Simulation summary

Compound, Symmetry, Method, Result
UNa2O2Se2, No. 12, r²SCAN, mean on-site interatomic force constant (IFC) for Na 24 N/m; mean on-site interatomic force constant (IFC) for U 575 N/m; mean on-site interatomic force constant (IFC) for O 204 N/m; mean on-site interatomic force constant (IFC) for Se 83 N/m
LaFe2P2, I4/mmm, r²SCAN, average vibrational frequency of the lanthanum atoms 101 1/cm; average vibrational frequency of the iron atoms 212 1/cm; average vibrational frequency of the phosphorus atoms 280 1/cm